DFT results

formula & space group & case & theory & remark & result \\
\hline
RuIr$_{2}$Cu$_{2}$Al$_{4}$ & C2, No. 5 & - & DFT-r2SCAN & - & density of states within about 0.4 eV of the Fermi energy 0.617 states/eV per atom \\
CaCo2SiP & I4mm & Fe substituting for Co, 1 in 10 & r2SCAN+rVV10 & - & density of states within about 0.4 eV of the Fermi energy 0.502 states/eV per atom \\
Hf$_{4}$Ir$_{3}$Cu & I4/mmm, No. 139 & Ir-site Mn (8-fold site), 1 in every 12 substituted & DFT-PBEsol & - & density of states within about 0.4 eV of the Fermi energy 0.590 states/eV per atom \\
WMoGeSi$_{3}$ & Cmcm, No. 63 & Ge-site Ga, 25% Ga doping & DFT-PBEsol & - & density of states within about 0.4 eV of the Fermi energy 0.216 states/eV per atom \\
LaMo$_{6}$Se$_{8}$ & R-3, No. 148 & Se-site Br (4-fold site), 1 in every 16 substituted & BEEF-vdW & - & density of states within about 0.4 eV of the Fermi energy 0.321 states/eV per atom \\
ordered Sn$_{0.4}$Ge$_{0.6}$ & Cm, No. 8 & Sn-site Mn (next to 3 Ge and 1 Sn), 1 in every 12 substituted & r2SCAN+rVV10 & - & density of states within about 0.4 eV of the Fermi energy 0.177 states/eV per atom; spin polarization near E$_{F}$ 28.75 %; total spin moment per cell 3.824 μB; maximum local spin moment 3.986 μB \\
Mg$_{3}$La$_{4}$Co$_{2}$ & P2/m, No. 10 & - & DFT-r2SCAN & - & density of states within about 0.4 eV of the Fermi energy 0.874 states/eV per atom \\
ZrTiPd$_{2}$Cu$_{2}$Al$_{2}$ & P-4m2, No. 115 & - & DFT-PBEsol & - & density of states within about 0.4 eV of the Fermi energy 0.457 states/eV per atom \\
Ca$_{3}$Pt$_{4}$Si$_{2}$ & C2/m, No. 12 & neutral vacancy on the Pt sublattice (9-fold site), 27 atoms/cell & DFT (LDA) & - & density of states within about 0.4 eV of the Fermi energy 0.487 states/eV per atom \\
Ba$_{2}$Pd$_{4}$SbBi$_{3}$ & C222, No. 21 & - & DFT-r2SCAN & - & density of states within about 0.4 eV of the Fermi energy 0.506 states/eV per atom \\
Fr$_{2}$MoCl$_{6}$ & Fm-3m, No. 225 & neutral vacancy on the Cl sublattice, 36 atoms/cell & DFT-PBEsol & - & density of states within about 0.4 eV of the Fermi energy 0.445 states/eV per atom; spin polarization near E$_{F}$ 99.93 %; total spin moment per cell 9 μB; maximum local spin moment 1.600 μB \\
SrLaNiO$_{4}$ & Cmcm, No. 63 & La-site Zr, 1 in every 4 substituted & DFT-r2SCAN & - & density of states within about 0.4 eV of the Fermi energy 0.080 states/eV per atom; spin polarization near E$_{F}$ 86.28 %; total spin moment per cell 5 μB; maximum local spin moment 1.395 μB \\
Hf$_{3}$Si$_{2}$ & P4/mbm, No. 127 & - & r2SCAN+SOC & - & density of states within about 0.4 eV of the Fermi energy 0.624 states/eV per atom \\
Ba2Mg3AlGe4 & P-4m2 & As substituting for Ge (site 1 of 3), 5% As & vdW-DF-C09 & doubtful: the cells may differ in a second way, such as a distortion that only some of them made, so their differences needn't come from the stated change & density of states within about 0.4 eV of the Fermi energy 0.224 states/eV per atom \\
Ta$_{3}$Pd & Pm-3n, No. 223 & - & optB88-vdW & - & density of states within about 0.4 eV of the Fermi energy 1.012 states/eV per atom \\
Ti$_{3}$CoAl$_{8}$ & P2/m, No. 10 & neutral vacancy on the Ti sublattice (next to 12 Al), 24 atoms/cell & DFT-PBEsol & - & density of states within about 0.4 eV of the Fermi energy 0.556 states/eV per atom \\